Compound	Symmetry	System	Method	Remark	Result
Rb2PdCr2Se4	Fmmm	-	HSE06 hybrid DFT	-	computed minimum direct energy gap 1.88 eV
In4WO5	P2/c	-	r2SCAN meta-GGA	the magnetic order is undecided	net magnetic moment μ 0.02 Bohr magnetons per atom
FeAs2O4	P42/mbc	-	r2SCAN+U+rVV10	-	volumetric mass density 4.46 g cm⁻³
Cu2CdO2	I4_1/amd	-	r2SCAN+U+rVV10	-	shear modulus G 12 GPa; tensile modulus 35 GPa
tin ditelluride	P-3m1	NM calculation	r2SCAN+rVV10	-	computed Eg 0.00 eV
ZnNiO2	C2/m	-	r2SCAN+U	-	formation energy -1.41 eV/atom
Cu2Hg2SiSe5	P-4	-	r2SCAN+rVV10	-	volumetric mass density 6.76 g cm⁻³; E_compound − E_competing phases 10 meV/atom; E_coh 3.12 eV/atom; N(EF) 0.01 per eV per atom
In3MoO6	Ibca	-	r2SCAN+U	-	volumetric mass density 6.86 g cm⁻³; E_compound − E_competing phases 42 meV/atom
ZrNb2O5	P-1	NM calculation	r2SCAN meta-GGA	-	average volume per atom 12.6 Å³/atom
Co4Zn	R-3m	-	r2SCAN meta-GGA	the magnetic order is undecided	net magnetic moment μ 0.00 Bohr magnetons per atom
vanadium ditelluride	Pnnm	-	r2SCAN+rVV10	-	maximum on-site magnetic moment 2.40 μB; magnetization 0.00 T; energy gain of the FM state over the most stable alternative spin configuration -19.3 meV per magnetic atom
Li3Sb	Fm-3m	compare: structure	LDA against the same structure relaxed again	-	total energy in the local density approximation minus that of the lower structure in the attempt's report -13 meV/atom
WBeB	P63/mmc	-	r2SCAN meta-GGA	-	formation energy -0.28 eV/atom
NbAl2C3	R3m	-	r2SCAN+rVV10	-	formation energy -0.26 eV/atom
MgGa2SiP4	I-42m	-	DD-RSH-CAM with spin-orbit coupling	-	computed energy by which the lowest direct gap exceeds the band gap with the DD-RSH-CAM functional 0.00 eV
Y3MoN5	P2_1/m	-	r2SCAN meta-GGA	-	net magnetic moment μ 0.00 Bohr magnetons per atom